Simulation summary

protonolysis reaction Pt(CH3)2(CO)2(g) + HBr(g) → Pt(CH3)Br(CO)2(g) + CH4(g) / transition-state theory with Eckart tunneling on CCSD(T)//ωB97X-D3(BJ) (remark: the same calculation in ωB97M-V missed its lab check on rates; its basis overbinds saddles with such heavy atoms, so the barrier is probably too low) / log10 of the rate constant in cm³ molecule⁻¹ s⁻¹ (100 °C, high-pressure limit) -23.3 / log10 of the rate constant in cm³ molecule⁻¹ s⁻¹ (200 °C, high-pressure limit) -21.3 / log10 of the rate constant in cm³ molecule⁻¹ s⁻¹ (300 °C, high-pressure limit) -19.9 / log10 of the rate constant in cm³ molecule⁻¹ s⁻¹ (400 °C, high-pressure limit) -18.9